Task: estimate the DFT-PBE result for a (111)-oriented film of NiSi2 (thickness ≈ 12 Å, Cu substituted for the outermost Si).
Answer: work function Φ 4.16 eV

Q: What does DFT (r2SCAN) give for the Heusler TiAlRu2 (110) surface (6.4 Å thick film)?
A: The work function Φ is 4.62 eV.

Q: What does DFT-PBE give for an atomically thin sheet of NbWS4 in Cm (1L)?
A: The work function Φ is 5.88 eV.

Experiment gives WN (phase not stated) a work function of 5 eV (capacitor top electrode material).
Q: What does DFT-PBE give for the (10-10) surface of WN in P63/mmc (9.8 Å film)?
A: The work function Φ is 5.12 eV.

Q: What does DFT-PBEsol give for the Sc3AlN4 (11-20) surface in R-3m (4.7 Å thick film)?
A: The work function Φ is 3.43 eV.

Q: What does DFT-PBEsol give for the GeC3 (100) surface in Imm2 (4.2 Å thick film)?
A: The work function Φ is 5.01 eV.

Task: estimate the r²SCAN+SOC result for the (010) surface of ScZrGa2Ge2 in Amm2 (3.9 Å film).
Answer: work function Φ 4.12 eV

Task: estimate the DFT-PBEsol result for the Ru2PAs (010) surface in Pmc2_1 (6.5 Å thick film).
Answer: work function Φ 4.00 eV